Pb5 S4 Te1 (C2/m)
functional: DFT (PBE)
remark: doubtful
conduction-band effective mass: 0.15 m0

Ge1 S4 Sn1 (P2/m)
functional: DFT-LDA
conduction-band effective mass: 0.49 m0